Computed values

Task: estimate the RPBE//rev-vdW-DF2 result for Ti(CH<sub>3</sub>)Cl<sub>3</sub>(ads) → TiCl<sub>3</sub>(ads) + CH<sub>3</sub>(ads) on Si-terminated TiSi<sub>2</sub>(111) (C54 phase) precovered with 5.9×10¹⁴ I atoms/cm² (1.36 nm² of surface per periodic cell) (remark: the layer has a lower arrangement that the search missed; only an estimate, as no saddle converged; it binds differently on the clean surface).
Answer: ΔE<sub>a</sub>,app (covered − clean), with gas-phase reference states 0.74 eV

Q: What does HSE06 ΔSCF on r2SCAN+rVV10 geometries give for an O atom (in C4H13N2OSn; bonded to H and Sn, and to Ga of the surface) of the adsorbed product of the step O-Sn(NMe2)3* + H2O → O-Sn(NMe2)2(OH)* + HNMe2 (earlier: Sn(NMe2)4 binds at O-H and loses NMe2 as HNMe2) on hydroxylated β-Ga2O3(010), with 5.8 terminal OH and 5.8 bridging OH per nm² (coverage 0.73 per nm²) (remark: its lab check passed, but had no case like this; the product may have lower forms)?
A: The O 1s core ionization energy (relative to the vacuum level of the surface with no adsorbate, calibrated using one experimental peak) is 536.73 eV and the O 1s core-level shift with respect to the substrate line is 0.97 eV.

Task: estimate the rev-vdW-DF2 result for MnP-type RhSi(011), Si termination, with N in a subsurface interstitial site (b shortest, c longest (b < a < c), N layer of 5.1 nm⁻², 4 per cell, least tightly bound atom in the most stable site at depth ≤ 2.15 Å, with the others still on the surface).
Answer: magnitude of the largest host-atom displacement from all N in the simulation cell 1.09 Å and E<sub>strain</sub> of the host lattice (whole cell, due to all N atoms) 4.42 eV

Task: estimate the harmonic transition-state theory on optB88-vdW//rev-vdW-DF2 result for the reaction Ru(C6H6)(tmm)* → Ru(CH2C(CH)CH2)(C6H6)* + H* on Ru(0001) precovered with 10.1 O per nm² (1.59 nm² cell, tmm: trimethylenemethane) (remark: the same calculation in rev-vdW-DF2 missed its lab check on clean surfaces' barriers; any barrier to entering the layer is left out; may be too fast, as any rise to the separated fragments isn't counted).
Answer: log₁₀ of the reaction probability per gas-surface collision at 300 °C, without blocking by the layer -2.9

Task: estimate the r2SCAN molecular dynamics result for the recoil ejection of NH3 from the surface of aminated monoclinic HfO2(001), with 3.8 bridging NH2 and 3.8 bridging OH per nm², then modified (added HF: 5.7 per nm²) (kick along the outward normal to the group NH3 as a whole, which has no covalent bonds to the surface and whose N lies 0.73 Å below the highest atom, 1.06 nm² cell at 0 K, one trajectory after a recoil of 0.6074 eV).
Answer: m(NH<sub>3</sub>) within the atomic spheres at t = 20.8 fs 0.00 Bohr magnetons, m(NH<sub>3</sub>) within the atomic spheres at t = 44.8 fs 0.00 Bohr magnetons, m(NH<sub>3</sub>) within the atomic spheres at t = 74.8 fs 0.00 Bohr magnetons and m(NH<sub>3</sub>) within the atomic spheres at t = 113.8 fs 0.00 Bohr magnetons

Task: estimate the GGA-PBEsol result for Mo at the coincidence interface of Rh(111) with bcc Ta(110) (solute coverage 1 atom per 0.75 nm², 6:5 coincidence cell, 19.5° rotation, Ta strained -0.4% and -2.4%) (remark: the same calculation in r2SCAN missed its lab check; an idealized interface, with no sites tried inside the Ta; the conductor would break within itself first).
Answer: solute-induced change in the work of separation per solute atom in the Rice-Wang model, solute on the Rh side after fracture (negative = embrittling) -0.44 eV

Q: What does ωB97M(2) with measured sublimation enthalpies and rev-vdW-DF2's formation energy of the solid give for the reaction Sc(N(CH3)2)3(g) + SiH4(g) → ScSi(s) + 3 CH3NCH2(g) + 7/2 H2(g) (remark: the same calculation in ωB97M-V missed its lab check)?
A: The enthalpy change of the reaction at 298 K is 2.11 eV.

Q: What does GGA-PBEsol give for the band of the symmetric N-C stretch of CH2 bonded to C and N (mixed with the C-C stretch of CH3 bonded to C; rock of CH3 bonded to C; the higher in wavenumber of 2 such; one mode per cell) at the reacting site before the step O-H* + O-SiH2(NEt2)* → (O)2SiH2* + HNEt2 (earlier: SiH2(NEt2)2 binds at O-H and loses NEt2 as HNEt2) on amorphous InGaZnO4 with 6.9 OH per nm² (1.2 nm² cell) (remark: not checked against measurements; one small patch, and a learned potential made the glass)?
A: The integrated IR absorption intensity per cell, polarised along the surface normal is 12 km/mol.

Task: estimate the r2SCAN+rVV10 result for the ligand transfer F* + HI → I* + HF, which hands I to a top Sc atom (originally bonded to 5 F) on (100) ScF<sub>3</sub> at the fivefold site (simulation cell with a 1.62 nm² cross-section parallel to the surface) (remark: not checked against measurements).
Answer: ΔE of the deepest bound state found vs. the separated reactants -1.41 eV and ΔE<sub>r</sub> from the lowest-energy bound state found to the separated products 1.41 eV

Q: What does RPBE give for diffusion of the pair of substitutional S and a vacancy on Si sites along the Σ5 (310)[001] symmetric tilt grain boundary in fluorite CoSi2 (remark: not checked against measurements; a lower path may exist)?
A: The migration barrier along [001] is 2.24 eV, the migration barrier along [1-30] is 2.81 eV, the minimum migration barrier over directions, relative to the bulk value is 0.51 eV and the migration barrier in the easiest direction minus the bulk's, plus the segregation energy is -1.61 eV.

Q: What does HSE06 + one-dimensional multiphonon theory give for C<sub>N</sub>–Va<sub>N</sub> in β-silicon nitride (3-fold Si-coordinated N site (mean distance 1.74 Å) and 3-fold Si-coordinated N site (mean distance 1.74 Å), total magnetic moment 1 μB for q = -1 and 0 μB for q = -2, metastable configuration for q = -1) (remark: the pair isn't bound at some charges; depends on where the coupling is taken; such values missed their lab check badly, and real capture can be far faster)?
A: The direct NMP electron capture cross section, 300 K, charge state -1 is 1.5e-21 cm², the direct NMP electron capture cross section, 150 K, charge state -1 is 9.8e-23 cm², the direct NMP electron capture cross section, 450 K, charge state -1 is 9.9e-21 cm², the electron capture coefficient C<sub>n</sub> at 300 K by direct multiphonon capture, initial charge state -1 is 2.1e-14 cm³/s and the activation energy of the electron capture cross-section near 300 K, charge state -1 is 0.11 eV.

Q: What does rev-vdW-DF2 give for Mo((CH3)3CN)2 adsorbed on Mo/Si-terminated tetragonal MoSi2(110)?
A: The smallest bond length between Mo of the adsorbate and Si of the surface is 2.36 Å, the shortest Mo-Mo bond length at the adsorbate/surface interface is 2.85 Å, the smallest bond length between N of the adsorbate and Mo of the surface is 2.02 Å, the r<sub>max</sub>(C–C), adsorbate-internal bonds is 1.54 Å, the longest intra-adsorbate Mo-N bond length is 1.99 Å and the adsorbate C–N bond length is 1.47 Å.

Q: What does ωB97M-V//ωB97X-D3(BJ) give for gaseous Co(CO)2(PMe3) (name: dicarbonyl(trimethylphosphine)cobalt) (remark: not checked against measurements)?
A: The adiabatic electron affinity EA_ad is 0.52 eV.

Task: estimate the HSE06 on r2SCAN geometries result for an O atom (bonded to 1 In, 1 Ga and 2 Zn; to 1 Ga and 2 Zn without the defect; 3.33 Å from the defect) at interstitial H (charge -1; as a hydroxyl; nearest metals Zn at 2.4 Å, Ga at 2.6 Å, Zn at 2.6 Å, Ga at 2.7 Å and Zn at 2.8 Å) in amorphous 1:1:4 indium-gallium-zinc oxide (remark: such values missed their lab check; a learned potential made the glass; the structure isn't a minimum in HSE06; it may ionize in a larger cell; metals trap two of the electrons, and in HSE06 such forms are almost never as stable as charge +1; includes a lasting rearrangement of the glass).
Answer: ¹⁷O QCC (C_Q) -2.96 MHz

Task: estimate the GGA-PBEsol result for the band of the C-H stretch of CH3 bonded to Ga and Mo (the higher in wavenumber of 2 such; one mode per cell) at the reacting site after the step GaMe3 → GaMe2* + Me* on bare Mo(110) surface (cell covering 1.1 square nanometres) (remark: the product may have lower forms).
Answer: d<sub>avg</sub> of the bonds involved in the stretching mode 1.104 Å

Task: estimate the r2SCAN+rVV10//rev-vdW-DF2 result for adsorbed (CH₃)₂NNH₂ on Ir(111) bearing 1.9 preadsorbed 1,1,1,5,5,5-hexafluoroacetylacetonate (hfac) groups per nm² (1.61 nm² cell, hfac: hexafluoroacetylacetonate) (remark: the same calculation in rev-vdW-DF2 missed its lab check on clean surfaces).
Answer: adsorption energy ΔE<sub>ads</sub> (exothermic negative) -2.64 eV